| Crystal | Space group | System | Theory | Remark | Result |
|---|---|---|---|---|---|
| Mg_Ga defect near the interface between amorphous Al$_2$O$_3$ and the amorphous InGaZnO$_4$ beneath it | - | d = 0.2 Å from interface 2 into a-InGaZnO$_4$, local coordination 5 × O | HISS | one site in one model; involves a charge at which the stack's own anions bond to each other; the same calculation in HSE06 missed its lab check | Hubbard U of the defect level, U_eff, with q = 0 as the middle charge state -0.41 eV |
| aqueous cleavage of the Si-C bond of the corner unit SiH-CH$_2$ of the Si$_4$(CH$_2$)$_6$ cage, H-terminated at its other corners (cluster model of SiC), by HF$_2$⁻ | - | direct mechanism with no adduct intermediate, 3 additional explicit waters, etchant concentration 1 mol/L | ωB97M-V/SMD//B3LYP-D4 | this method missed its lab check | free energy of activation ΔG$_{act}$ (25 °C, max. rise from reactants or any prior minimum) 161.2 kJ/mol; lg(k/s⁻¹) per bond from Eyring theory at 25 °C and c(etchant) = 1 mol/L -15.4; base-10 logarithm of the second-order rate constant per bond in L/(mol·s) from the Eyring equation at 25 °C and infinite dilution -15.4 |
| wurtzite ZnO with Na on 8.33% of the cation sites and Sc on 8.33% of the cation sites | - | stress-free, one quasi-random Zn40Na4Sc4O48 cell, single domain | HSE06 | not checked against measurements | elastic stiffness coefficient c11 (Voigt notation) 190 GPa; elastic stiffness coefficient c12 (Voigt notation) 111 GPa; elastic stiffness coefficient c13 (Voigt notation) 94 GPa; elastic stiffness coefficient c33 (Voigt notation) 166 GPa; elastic stiffness coefficient c44 (Voigt notation) 41 GPa |
| wurtzite aluminium nitride | P6$_3$mc | silicon replacing aluminum neighboring yttrium replacing aluminum, charge -1, atom: Si with 4 N at 1.80 to 2.26 Å and 1 Al at 2.57 Å, part of the defect | r2SCAN ΔSCF | such values missed their lab check; the frozen core may make Si's shifts 10 to 20% too large | ΔE$_B$(Si 2p) relative to Si_Al (q = +1) -2.71 eV; initial-state contribution to the Si 2p core-level shift relative to substitutional Si on the Al site in charge state +1 -2.21 eV; core-hole screening contribution to the Si 2p binding-energy shift with respect to substitutional Si_Al with charge +1 -0.50 eV |
| Ga-Zn-O in the amorphous phase (Ga:Zn at. ratio 1:2) | - | O atom (bonded to 1 Ga and 3 Zn at 1.85 to 2.10 Å) (the 3rd highest in coupling of 3 such), undefected host, quenched structure no. 7 | r2SCAN | such values missed their lab check; a learned potential made the glass | ¹⁷O quadrupolar coupling constant C_Q -3.51 MHz; electric-field-gradient (EFG) asymmetry η 0.44 |
| MoC | P-6m2 | (0001) surface, WC-type structure, 16.9 Å slab, with a stepped cut in a cell of 5.82 × 5.82 Å at 60°, on one of the slab's two faces, for the Mo atom 1.33 Å below the outermost atom | r2SCAN | - | q$_{Bader}$ 0.99 e; shortest Mo-C interatomic distance 2.102 Å |
| oxygen-vacancy–nitrogen complex near the amorphous HfO$_2$/amorphous SiO$_2$ interface (model no. 2) | - | distance from interface 1 into the amorphous HfO$_2$: 0.3 Å | HSE06 | one site in one model; a metastable level; a nearby site is lower; a lower state of another sort isn't counted; this method missed its lab check | E$_t$ − E$_v$ (+3/+2), a-HfO$_2$ 1.14 eV |
| (Ca, Ti) co-doped layered hexagonal AlN with 16.7% Ca and 16.7% Ti on the cation sites, layers held flat | - | on a wurtzite-phase (0001) template at +3% epitaxial strain, single quasirandom Al$_{32}$Ca$_8$Ti$_8$N$_{48}$ supercell | r2SCAN+rVV10 | - | effective coordination number of nitrogen 3.8; mean N bond length 1.945 Å |